DFT results

Compound & Method & Remark & Result \\
\hline
one Al adatom on free-standing monolayer 1H-MoS$_{2}$ with a 21.8° pentagon-heptagon tilt boundary containing S-S bonds & HSE06+rVV10 on r2SCAN+rVV10 geometries & the same calculation in r2SCAN+rVV10 missed its lab check; the highest hop lies on one face, not in the crossing & energy at the penetration transition state, referenced to the free atom -2.66 eV; ΔE$_{TS}$ for passing through the sheet (ref. adatom on pristine sheet) -0.98 eV \\
one Zn adatom on free-standing monolayer 1H-MoS$_{2}$ with a 21.8° pentagon-heptagon tilt boundary containing S-S bonds & rev-vdW-DF2 on r2SCAN+rVV10 geometries & the same calculation in r2SCAN+rVV10 missed its lab check; the saddle is unconfirmed & energy at the penetration transition state, referenced to the free atom 0.37 eV; ΔE$_{TS}$ for passing through the sheet (ref. adatom on pristine sheet) 0.53 eV \\
Cs/1H-NbS$_{2}$ monolayer with one upper-face S monovacancy (one Cs atom, no substrate) & RPBE on rev-vdW-DF2 geometries & the same calculation in r2SCAN+rVV10 missed its lab check & energy at the penetration transition state, referenced to the free atom 4.87 eV; ΔE$_{TS}$ for passing through the sheet (ref. adatom on pristine sheet) 8.17 eV \\
single bromine atom on a suspended graphene membrane with one six-membered ring removed and the 6 pore-rim atoms replaced by nitrogen & r2SCAN+rVV10 & not checked against measurements; roughly relaxed, and needn't be a minimum or a saddle & energy relative to the free atom (held at the neck of the widest channel) 0.07 eV \\
single titanium adatom on suspended monolayer GaSe without defects & RPBE on r2SCAN+rVV10 geometries & the same calculation in r2SCAN+rVV10 missed its lab check; the highest hop lies on one face, not in the crossing & energy at the penetration transition state, referenced to the free atom -1.01 eV \\
one Ir atom on free-standing monolayer h-BN with a 21.8° tilt boundary of pentagons and heptagons, with N-N bonds & rev-vdW-DF2 on r2SCAN+rVV10 geometries & the same calculation in r2SCAN+rVV10 missed its lab check; the highest hop lies on one face, not in the crossing & energy at the penetration transition state, referenced to the free atom -0.66 eV; ΔE$_{TS}$ for passing through the sheet (ref. adatom on pristine sheet) 0.34 eV \\
one Sn atom on free-standing monolayer 1H-MoS2 with two neighbouring empty S columns & HSE06+rVV10 on r2SCAN+rVV10 geometries & the same calculation in r2SCAN+rVV10 missed its lab check & energy at the penetration transition state, referenced to the free atom -2.15 eV; ΔE$_{TS}$ for passing through the sheet (ref. adatom on pristine sheet) -0.99 eV \\
one niobium atom on a suspended hexagonal BN single layer with one nitrogen monovacancy & rev-vdW-DF2 on r2SCAN+rVV10 geometries & the same calculation in r2SCAN+rVV10 missed its lab check & energy at the penetration transition state, referenced to the free atom -1.56 eV; ΔE$_{TS}$ for passing through the sheet (ref. adatom on pristine sheet) -0.53 eV \\
one lithium atom on an unsupported 1H-MoS$_{2}$ monolayer with a pair of sulfur vacancies stacked directly above one another in the two faces & r2SCAN+rVV10 & this method missed its lab check; the path crosses beside the opening & energy at the penetration transition state, referenced to the free atom 1.97 eV; formation energy of the pass-through transition state, referenced to bulk Li 3.59 eV; ΔE$_{TS}$ for passing through the sheet (ref. adatom on pristine sheet) 3.88 eV \\
one Cu adatom on free-standing monolayer 1T-PtSe$_{2}$ with one Pt vacancy & r2SCAN+rVV10 & this method missed its lab check; may not be converged & energy at the penetration transition state, referenced to the free atom -2.39 eV; formation energy of the pass-through transition state, referenced to bulk Cu 1.75 eV; ΔE$_{TS}$ for passing through the sheet (ref. adatom on pristine sheet) -0.27 eV \\
one Bi atom on free-standing graphene with a hexavacancy (one ring removed) & RPBE on r2SCAN+rVV10 geometries & the same calculation in r2SCAN+rVV10 missed its lab check; the top is a crossing of two electronic states & energy at the penetration transition state, referenced to the free atom -4.77 eV; ΔE$_{TS}$ for passing through the sheet (ref. adatom on pristine sheet) -4.89 eV \\
one Ti adatom on free-standing monolayer 1T-PtSe$_{2}$ with one Pt vacancy & HSE06+rVV10 on r2SCAN+rVV10 geometries & the same calculation in r2SCAN+rVV10 missed its lab check; may not be converged; the atom pulls one of the sheet's from its place & energy at the penetration transition state, referenced to the free atom -4.84 eV \\
one tungsten atom on an unsupported 1T-SnS$_{2}$ monolayer with two sulfur vacancies, one on each side, at the closest possible distance & rev-vdW-DF2 on r2SCAN+rVV10 geometries & the same calculation in r2SCAN+rVV10 missed its lab check & energy at the penetration transition state, referenced to the free atom -5.97 eV; ΔE$_{TS}$ for passing through the sheet (ref. adatom on pristine sheet) 0.43 eV \\
one chromium atom on an unsupported 1H-MoS$_{2}$ monolayer with a pair of sulfur vacancies stacked directly above one another in the two faces & rev-vdW-DF2 on r2SCAN+rVV10 geometries & the same calculation in r2SCAN+rVV10 missed its lab check; the top is a crossing of two electronic states & energy at the penetration transition state, referenced to the free atom -0.39 eV; ΔE$_{TS}$ for passing through the sheet (ref. adatom on pristine sheet) 1.00 eV \\
one titanium atom on an unsupported 1T-HfS$_{2}$ monolayer with two sulfur vacancies, one on each side, at the closest possible distance & RPBE on r2SCAN+rVV10 geometries & the same calculation in r2SCAN+rVV10 missed its lab check; the highest hop lies on one face, not in the crossing & energy at the penetration transition state, referenced to the free atom -2.59 eV; ΔE$_{TS}$ for passing through the sheet (ref. adatom on pristine sheet) 1.48 eV \\
lone iridium atom on a free-standing one-layer 1H-MoS$_{2}$ membrane with a top-side S vacancy dimer & HSE06+rVV10 on r2SCAN+rVV10 geometries & the same calculation in r2SCAN+rVV10 missed its lab check; the highest hop lies on one face, not in the crossing & energy at the penetration transition state, referenced to the free atom -2.03 eV; ΔE$_{TS}$ for passing through the sheet (ref. adatom on pristine sheet) 1.00 eV \\
one Sn adatom on free-standing monolayer 1T-PtSe$_{2}$ with one Pt vacancy & rev-vdW-DF2 on r2SCAN+rVV10 geometries & the same calculation in r2SCAN+rVV10 missed its lab check; may not be converged; the atom pulls one of the sheet's from its place & energy at the penetration transition state, referenced to the free atom -2.54 eV; ΔE$_{TS}$ for passing through the sheet (ref. adatom on pristine sheet) -0.84 eV \\
one Ti atom on free-standing monolayer h-BN with a 21.8° tilt boundary of pentagons and heptagons, with N-N bonds & r2SCAN+rVV10 & this method missed its lab check; a lower path may be missing; the highest hop lies on one face, not in the crossing & energy at the penetration transition state, referenced to the free atom -0.24 eV; formation energy of the pass-through transition state, referenced to bulk Ti 4.64 eV; ΔE$_{TS}$ for passing through the sheet (ref. adatom on pristine sheet) 0.59 eV \\
one platinum atom on an unsupported 1H-MoSe$_{2}$ monolayer with a pair of selenium vacancies stacked directly above one another in the two faces & rev-vdW-DF2 on r2SCAN+rVV10 geometries & the same calculation in r2SCAN+rVV10 missed its lab check; the top is a crossing of two electronic states & energy at the penetration transition state, referenced to the free atom -3.99 eV; ΔE$_{TS}$ for passing through the sheet (ref. adatom on pristine sheet) -1.05 eV \\
Cu/1H-WSe$_{2}$ monolayer with one upper-face Se monovacancy (one Cu atom, no substrate) & rev-vdW-DF2 on r2SCAN+rVV10 geometries & the same calculation in r2SCAN+rVV10 missed its lab check; the path crosses beside the opening & energy at the penetration transition state, referenced to the free atom 0.82 eV; ΔE$_{TS}$ for passing through the sheet (ref. adatom on pristine sheet) 1.81 eV \\
one Y atom on free-standing monolayer 1T-PtSe2 with one Pt vacancy & r2SCAN+rVV10 & this method missed its lab check; may not be converged; the atom pulls one of the sheet's from its place & energy at the penetration transition state, referenced to the free atom -5.36 eV; formation energy of the pass-through transition state, referenced to bulk Y -1.03 eV; ΔE$_{TS}$ for passing through the sheet (ref. adatom on pristine sheet) -0.78 eV \\
one vanadium atom on an unsupported 1H-NbS$_{2}$ monolayer with a pair of sulfur vacancies stacked directly above one another in the two faces & r2SCAN+rVV10 on rev-vdW-DF2 geometries & this method missed its lab check; noisy, as this method makes the sheet falsely magnetic & energy at the penetration transition state, referenced to the free atom -2.42 eV; ΔE$_{TS}$ for passing through the sheet (ref. adatom on pristine sheet) 2.45 eV \\
single Mg atom on freestanding GaS monolayer with one S vacancy in the top S layer & r2SCAN+rVV10 & this method missed its lab check & energy at the penetration transition state, referenced to the free atom 0.10 eV; formation energy of the pass-through transition state, referenced to bulk Mg 1.91 eV; ΔE$_{TS}$ for passing through the sheet (ref. adatom on pristine sheet) 0.23 eV \\
one yttrium atom on a suspended hexagonal BN single layer with one nitrogen monovacancy & rev-vdW-DF2 on r2SCAN+rVV10 geometries & the same calculation in r2SCAN+rVV10 missed its lab check; a lower path may be missing & energy at the penetration transition state, referenced to the free atom 0.93 eV; ΔE$_{TS}$ for passing through the sheet (ref. adatom on pristine sheet) 1.50 eV \\
lone iridium atom on a free-standing one-layer 1H-WS$_{2}$ membrane with a top-side S vacancy dimer & HSE06+rVV10 on r2SCAN+rVV10 geometries & the same calculation in r2SCAN+rVV10 missed its lab check; the highest hop lies on one face, not in the crossing & energy at the penetration transition state, referenced to the free atom -1.56 eV; ΔE$_{TS}$ for passing through the sheet (ref. adatom on pristine sheet) 1.13 eV \\
Pb (single atom) / free-standing 1L h-BN with tetravacancy (1 B + 3 adjacent atoms missing) & rev-vdW-DF2 on r2SCAN+rVV10 geometries & the same calculation in r2SCAN+rVV10 missed its lab check; the path didn't fully converge & energy at the penetration transition state, referenced to the free atom 2.05 eV; ΔE$_{TS}$ for passing through the sheet (ref. adatom on pristine sheet) 2.53 eV \\
isolated H atom on a free-standing pristine graphene sheet & HSE06-D3(BJ) on r2SCAN+rVV10 geometries & r2SCAN+rVV10 missed the one such barrier measured; partly strain, at r2SCAN+rVV10's lattice constant & E$_{TS}$ for permeation (relative to the free atom) 3.53 eV; energy relative to ½ H2 (at the transition state for passing through) 5.79 eV \\
single In atom on free-standing monolayer 1H-TaS$_{2}$ with a single Ta vacancy & r2SCAN+rVV10 on rev-vdW-DF2 geometries & this method missed its lab check; the highest hop lies on one face, not in the crossing; noisy, as this method makes the sheet falsely magnetic & energy at the penetration transition state, referenced to the free atom -2.84 eV; ΔE$_{TS}$ for passing through the sheet (ref. adatom on pristine sheet) 0.20 eV \\
atomic fluorine (one atom) on free-standing pristine ML 1H-WS$_{2}$ & HSE06-D3(BJ) on r2SCAN+rVV10 geometries & r2SCAN+rVV10 missed the one such barrier measured; partly strain, at r2SCAN+rVV10's lattice constant & E$_{TS}$ for permeation (relative to the free atom) 2.58 eV; energy relative to ½ F2 (at the transition state for passing through) 3.34 eV \\
single manganese adatom on suspended monolayer InSe without defects & r2SCAN+rVV10 & this method missed its lab check; the top is a crossing of two electronic states; may not be converged & energy at the penetration transition state, referenced to the free atom -0.54 eV; formation energy of the pass-through transition state, referenced to bulk Mn 2.91 eV \\
one Pd atom on free-standing monolayer 1H-MoS2 with O in place of one S of the upper face & RPBE on r2SCAN+rVV10 geometries & the same calculation in r2SCAN+rVV10 missed its lab check; the top is a crossing of two electronic states & energy at the penetration transition state, referenced to the free atom 4.25 eV; ΔE$_{TS}$ for passing through the sheet (ref. adatom on pristine sheet) 5.78 eV \\
W adatom on freestanding pristine h-BN monolayer, biaxially stretched by 2% & r2SCAN+rVV10 & this method missed its lab check; the top is a crossing of two electronic states & energy at the penetration transition state, referenced to the free atom 3.74 eV; formation energy of the pass-through transition state, referenced to bulk W 12.10 eV \\